Simulation summary

DFT (r2SCAN) predicts that a Ga atom (bonded to 4 O; 3.78 Å from the defect) at an O vacancy holding two H (charge 0; as two H on metals; the missing O was bonded to 2 Ga and 1 Zn; nearest metals Ga at 1.7 Å, Ga at 1.9 Å, Zn at 2.0 Å, Zn at 3.8 Å and In at 3.9 Å) in a-InGaZnO4 (remark: such values missed their lab check; a learned potential made the glass) has a quadrupole coupling C_Q of ⁷¹Ga of 10.4 MHz and a field-gradient asymmetry η of 0.35.